Calculated properties

Q: What does RPBE//r²SCAN+rVV10 give for the reaction O-H* + ZrBr4 → O-ZrBr3* + HBr (first ligand exchange) on monoclinic HfO$_2$($\bar{1}$11) bearing 2.3 terminal OH and 2.3 bridging OH per nm² (hydroxylated) (slab area 1.31 nm² per cell) (remark: r2SCAN+rVV10 missed its lab check on barriers; a barrierless path may exist; a higher saddle may lie on the way; a lower path may exist; other bonds change too; the path ends above the lowest product, and the step's own rise may be far lower)?
A: The overall barrier height including desorption, max(E$_j$ − E$_i$) over all states i and later states j is 0.64 eV.

Q: What does r²SCAN+rVV10 give for an α-In2Se3-type monolayer of Ga2S2Se (S-Ga-S-Ga-Se from the bottom) (the polar form is the one with its fourfold metal below, in the reversed form with its fourfold metal above, on the polar form's lattice) (remark: not checked against measurements)?
A: The VB maximum at 0.32 of the Γ-to-M segment (upper vacuum level set to zero) is -5.526 eV and the M-point conduction-band minimum (CBM) measured from the upper-surface vacuum level is -3.237 eV.

Task: estimate the r²SCAN+rVV10 result for 4H-SiC(000$\bar{1}$) with each top C singly capped by H, 12.2 H per nm² of which are replaced by F (0.98 nm^2 surface supercell) (remark: a rebuilt layer, which a real surface needn't reach; from a provisional projection; on the hexagonally stacked one of this polytype's two terraces).
Answer: ⟨ICOHP⟩ of F–Si bonds, added F bound to 1 Si -9.11 eV and mean BO(F–Si) by ICOBI, added F bonded to 1 Si 0.70

Q: What does HSE06 give for Y on Al's site next to a vacancy of Al in wurtzite AlN (P63mc) (charge -2, spin 1/2, about Cs symmetry, nucleus: Y with 4 N at 2.17 to 2.26 Å, part of the defect, 4.51 Å from the atom with the most spin)?
A: The Voronoi atomic spin population ρ is 0.002 electrons and the PAW-sphere p spin population of the atom is 0.002 electrons.

Q: What does PBEsol on HSE06 geometries give for a $\mathrm{Mo_{Al}}$ center in corundum (aluminum(III) oxide) (charge 0, spin 3/2, about C3 symmetry, nucleus: Al with 6 O at 1.84 to 1.97 Å, 2.84 Å from the atom with the most spin, mean of 3 alike) (remark: the isotropic part lacks core polarization)?
A: The isotropic hyperfine parameter a for ²⁷Al is 4.64 MHz and the ²⁷Al dipolar hyperfine coupling b (A$_∥$ = a$_{iso}$ + 2b) is 0.73 MHz.

Task: estimate the rev-vdW-DF2 result for the reaction SiH3N(CH3)2* → N(CH3)2* + SiH3* on Si-terminated PtSi(011) (axes b < a < c) precovered with 3.8 CH3 per nm² (1.58 nm² cell) (remark: this method missed its lab check on clean surfaces' barriers).
Answer: activation energy from the adsorbed reactant 0.38 eV and ΔE$_a$,app (covered − clean), with gas-phase reference states 0.27 eV

Task: estimate the HISS result for the $\mathrm{H_{i}}$-$\mathrm{Ga_{As}}$ associate in gallium monoarsenide (GaAs) (μ$_{tot}$(q = 0) = 1 μB, μ$_{tot}$(q = -1) = 0 μB) (remark: such values missed their lab check).
Answer: FWHM at 0 K of the luminescence from electron capture by a centre of charge 0 0.20 eV and free-to-bound emission linewidth at 0 K (hole capture in charge state -1) 0.15 eV

Q: What does RPBE on r²SCAN geometries give for Ir on C's site in W2C (P-31m) (the lowest of the inequivalent sites) (remark: not checked against measurements)?
A: The Ir impurity formation energy, referenced to bulk Ir and diamond is 4.42 eV.

Q: What does PBEsol give for the band of the Ga-O stretch of O bonded to Ga and Si (mixed with the antisymmetric Si-Cl stretch of Cl bonded to Si; the lower in wavenumber of 2 such; one mode per cell) at the reacting site after the step O-H* + O-Si(SiCl3)Cl2* → (O)2Si(SiCl3)Cl* + HCl (earlier: Si2Cl6 binds at O-H and loses Cl as HCl; SiCl3 = trichlorosilyl) on amorphous InGaZnO4 with 6.9 OH per nm² (1.2 nm² cell) (remark: one small patch, and a learned potential made the glass; another conformer than in r2SCAN+rVV10; the product may have lower forms)?
A: The average bond length for the stretching mode is 1.830 Å.

Task: estimate the r²SCAN ΔSCF on HSE06 geometries result for a Ga atom (bonded to 1 O at 1.83 Å and 2 As at 2.45 to 2.47 Å; 3.2 Å from the defect's centre; 0.6 Å into the In0.5Ga0.5As from the interface) at an O vacancy (charge +2; 0.8 Å into the amorphous Al2O3 from the interface) in a stack of Al$_2$O$_3$-covered, cation-terminated In$_{0.5}$Ga$_{0.5}$As(001) (remark: atoms' shifts narrowly missed their lab check; one small model of the interface; the alloy is an ordered stand-in; atoms move off their sites).
Answer: Ga 2p binding energy shift referenced to the average in the interior of defect-free In$_{0.5}$Ga$_{0.5}$As 1.03 eV

Task: estimate the r²SCAN ΔSCF result for the $\mathrm{Sc_{Ga}}$-$\mathrm{Li_{Ga}}$ associate in gallium mononitride (GaN) (charge -2, atom: Sc with 4 N at 1.98 to 2.12 Å, part of the defect) (remark: such values missed their lab check, which had only other elements).
Answer: Sc 2p BE shift referenced to the scandium-on-gallium defect with charge 0 -1.05 eV, Sc 2p BE shift due to initial-state effects, relative to the Sc-on-Ga defect at q = 0 -1.05 eV and core-hole screening contribution to the Sc 2p binding-energy shift with respect to substitutional Sc_Ga with charge 0 0.00 eV

Q: What does RPBE//rev-vdW-DF2 give for the reaction Rh(acac)(cod)* → Rh(acac)* + cod* on Rh(211) precovered with 7.9 NH per nm² (1.78 nm² cell, acac: acetylacetonate, cod: 1,5-cyclooctadiene) (remark: the surface itself rearranges; the path may rise further; only an estimate, as no saddle converged)?
A: The transition-state energy relative to the gas-phase reactant is 2.55 eV.

Q: What does r2SCAN give for an ordered alloy with Bi substituting for 1 of 16 Mo atoms in molybdenum (Mo) (Im$\bar{3}$m) (uncharged Mo$_{15}$Bi ordered cell, symmetry Pm-3m) (remark: good to about 1 Å³)?
A: The volume change per Bi atom relative to the pure host is 7.0 Å^3.

Q: What does transition-state theory on r²SCAN+rVV10 give for the reaction O-SnMe3* + NH3 → O-SnMe2(NH2)* + CH4 (co-reactant's ligand exchange; following O-H* + SnMe4 → O-SnMe3* + CH4; the grafted Sn is bonded to one O of the surface) on low-cristobalite SiO$_2$(101) carrying 4.9 single (Q³) SiOH groups per 100 Å² (slab area 1.63 nm² per cell) (remark: this method missed its lab check on barriers; a higher saddle may lie on the way)?
A: The log10 of the rate constant (s⁻¹) for reaction from the adsorbed state at 300 °C is -1.1 and the log10 of the rate constant (s⁻¹) for reaction from the adsorbed state at 400 °C is 0.8.

Task: estimate the harmonic transition-state theory on r²SCAN+rVV10//rev-vdW-DF2 result for Pt(CH$_2$CHCH)(a) → Pt(a) + CH$_2$CHCH(a) on the (111) face of platinum (remark: the same calculation in rev-vdW-DF2 missed its lab check on barriers).
Answer: log10 k$_f$(200 °C) in s⁻¹ 5.8, log10 k$_f$(300 °C) in s⁻¹ 7.0, log10 k$_f$(400 °C) in s⁻¹ 7.8 and log₁₀(k_−1/s⁻¹), reverse step, per site with θ = 1 for each reacting adsorbate, T = 300 °C 8.8

Q: What does LAK ΔSCF on r²SCAN geometries give for a Ga atom (with a share of the trapped electrons; neighbours O at 1.90, 1.90 and 1.91 Å; nearest metal Ga at 2.41 Å; 1.65 Å from the defect) at an O vacancy holding one H (charge -1; as H on metal; the missing O was bonded to 3 Ga; nearest metals Ga at 1.7 Å, Ga at 1.7 Å, Ga at 2.0 Å, Ga at 3.3 Å and Ga at 3.3 Å) in Ga$_2$O$_3$ (amorphous) (remark: not checked against measurements; a learned potential made the glass; metals trap two of the electrons; without the cell's charged background, about 0.2 eV higher per unit of positive charge)?
A: The gallium 2p core-level binding energy minus its mean value in the film without defects is -1.09 eV.

Task: estimate the DD-PBE0 result for an O vacancy holding one H in amorphous In2O3 (in cells of 150 atoms) (Fermi level at the conduction band minimum, against ½O2 and ½H2) (remark: a learned potential made the glass; not checked against measurements).
Answer: standard deviation of the formation energy over sites, charge state +1 0.28 eV

Q: What does B2GP-PLYP-D3(BJ)//ωB97X-D3(BJ) give for the gas-phase dissociative electron attachment e⁻ + In(OH)(Me-amd)2 → In(OH)(Me-amd) + Me-amd⁻ (Me-amd: N,N'-dimethylacetamidinato) (remark: not checked against measurements)?
A: The thermodynamic threshold energy at 0 K is 1.67 eV.

Q: What does r2SCAN give for calcium diffusing by the vacancy mechanism in titanium disilicide (TiSi$_2$) (Fddd) (occupying the Si lattice site, associated with a missing Si atom, lattice constants in the order c > b > a)?
A: The QTAIM charge of Ca in the ground-state configuration is 1.11 e, the magnetic moment of the calcium atom in the minimum-energy configuration is 0 μ_B, the ground-state relaxation volume is 11.0 Å^3, the shortest Ca-Ti distance in the lowest-energy state is 2.58 Å and the shortest Ca-Si distance in the lowest-energy state is 2.75 Å.

Task: estimate the HSE06 ΔSCF on r²SCAN+rVV10 geometries result for a surface N atom (bonded to 2 Si, and to Ta of the adsorbate; level with the adsorbate-free surface's top heavy atom) beside intact adsorbed Ta(NMe2)5 on adsorbate-free β-Si$_3$N$_4$(0001) (adsorption density 0.67 nm⁻²) (remark: its lab check passed, but had no case like this; the surface is metastable, as it has a lower form; at best metastable, as a reacted form is lower).
Answer: N 1s BE (vs. E$_{vac}$ of the adsorbate-free surface, one-point calibration to experiment) 402.65 eV and XPS chemical shift of N 1s from the substrate component -0.01 eV

Q: What does HSE06 on r²SCAN geometries give for a Zn atom (bonded to 4 O; 3.72 Å from the defect) (the lower in coupling of 2 such) at interstitial H (charge -1; as a hydroxyl; nearest metals Ga at 2.3 Å, Ga at 2.5 Å, Ga at 2.5 Å, Zn at 3.0 Å and Zn at 3.5 Å) in a-GaZnO (Ga:Zn = 1:2) (remark: such values missed their lab check; a learned potential made the glass; metals trap two of the electrons, and in HSE06 such forms are almost never as stable as charge +1)?
A: The C_Q(⁶⁷Zn) is -11.0 MHz.

Q: What does ωB97M-V/C-PCM//B3LYP-D4 with no outer waters give for the aqueous [WO$_2$Cl(OH)$_3$]²⁻/[WOCl(OH)$_4$]²⁻ redox pair with addition of one H⁺ (remark: the same calculation in ωB97M-V/SMD missed its lab check)?
A: The E°_red (vs. SHE) is -0.65 V.

Q: What does HSE06 on r²SCAN geometries give for an O atom (bonded to 3 In; 3.04 Å from the defect) at an O vacancy holding one H (charge +1; as H on metal; the missing O was bonded to 3 In; nearest metals In at 2.0 Å, In at 2.3 Å, In at 3.4 Å, In at 3.6 Å and In at 3.8 Å) in amorphous In-Zn oxide (In:Zn = 2:1) (remark: such values missed their lab check; a learned potential made the glass)?
A: The nuclear quadrupole coupling constant C_Q of ¹⁷O is 5.77 MHz.

Task: estimate the HSE06 on r²SCAN geometries result for an H atom (of a hydroxyl; nearest O at 0.967 and 2.48 Å; its O has Zn at 1.99 Å (which has 5 O), Zn at 2.03 Å (4 O), Zn at 2.15 Å (5 O)) at interstitial H (charge +1; as a hydroxyl; nearest metals Zn at 2.2 Å, Zn at 2.3 Å, Zn at 2.5 Å, Zn at 2.8 Å and Zn at 2.9 Å) in a-InZnO (In:Zn = 1:5) (remark: such values missed their lab check, which had only other elements; a learned potential made the glass).
Answer: C_Q (e²qQ/h) of ²H 0.310 MHz and electric field gradient asymmetry parameter 0.02